Simulation summary

| Formula | Space group | Theory | Remark | Result |
|---|---|---|---|---|
| Li₂Cs₂TeSe | P4mm | r2SCAN+rVV10 | - | energy above the convex hull 14 meV/atom; cohesive energy 2.99 eV per atom; density ρ 4.30 g cm⁻³; formation energy E_f calculated with spin–orbit coupling (SOC) -1.321 eV per atom |
| In₂ZnRbBr₅ | I4/mcm | r2SCAN+rVV10 | - | zz component of the Rb electric-field-gradient tensor in its principal axis system 0.45 ×10²¹ V/m²; (V_xx − V_yy)/V_zz at the Rb site 0.00; abs(C_Q) for Rb 1.46 MHz; Rb NQR frequency ν_NQR (highest line) 0.730 MHz; zz component of the Zn electric-field-gradient tensor in its principal axis system -1.30 ×10²¹ V/m²; (V_xx − V_yy)/V_zz at the Zn site 0.00 |
| Cs5Br4F | I4 | r2SCAN+rVV10 | - | electron eff. mass (ab plane) 0.41 m₀; c-axis electron effective mass 0.38 m₀ |
| Zn₂PdSrGe | Imm2 | r2SCAN | - | unscreened plasma frequency 4.83 eV; rms electron group velocity at E_F 6.69 ×10⁵ m/s; ρ·λ 15.7 ×10⁻¹⁶ Ω m²; ħω_p,min 4.36 eV; maximum Drude plasma frequency 5.18 eV; ρλ product along the best axis 14.1 ×10⁻¹⁶ Ω m² |
| BiAl₂Pd₉ | P4/mmm | r2SCAN | - | enthalpy of formation -0.49 eV per atom |
| RaEu2NiO5 | Immm | r2SCAN+U | - | zz component of the Ra electric-field-gradient tensor in its principal axis system -26.0 ×10²¹ V/m²; (V_xx − V_yy)/V_zz at the Ra site 0.92; zz component of the Ni electric-field-gradient tensor in its principal axis system -10.7 ×10²¹ V/m²; (V_xx − V_yy)/V_zz at the Ni site 0.03; abs(C_Q) for Ni 41.8 MHz; Ni NQR frequency ν_NQR (highest line) 20.9 MHz |
| TiPrCsSe₄ | P2₁/m | r2SCAN+rVV10 shifted to the HSE06 gap | 4f levels left out | calculated onset–gap separation (E_onset − E_gap) 0.11 eV; direct absorption onset at α = 10 μm⁻¹ 2.91 eV; α_direct at λ = 589 nm 0.00 per μm; limiting efficiency of a 0.5-micrometre-thick solar cell based on the direct absorption spectrum 9.6 % |
| InF₃ | Im-3 | r2SCAN | - | E(VB) − E(VB−1) 0.00 eV |
| Ru₃Hf₃GeAs₂ | P-62m | r2SCAN | - | imaginary part of the interband dielectric function at 3 eV 21; imaginary part of the interband dielectric function at 5 eV 10 |
| HfCe₂Rb₂S₆ | C2/m | r2SCAN+rVV10 | - | electron effective mass along the b axis 0.94 m₀; electron effective mass at 9° from [101] 1.3 m₀; conduction-band effective mass along the [10−1] axis 2.6 m₀ |
| C₂₄H₁₂B₂N₄S₄ | P-1 | r2SCAN+rVV10 | - | energy above the convex hull 362 meV/atom; cohesive energy 5.47 eV per atom; density ρ 1.54 g cm⁻³ |
| Hf2Zr3Cu3 | Immm | r2SCAN | - | Hf 5d PDOS per atom integrated over occupied states 3.1; occupied Hf 5d band center relative to the Fermi level -1.85 eV; Zr 4d PDOS per atom integrated over occupied states 3.2; occupied Zr 4d band center relative to the Fermi level -1.88 eV; Cu 3d PDOS per atom integrated over occupied states 9.6; occupied Cu 3d band center relative to the Fermi level -3.38 eV |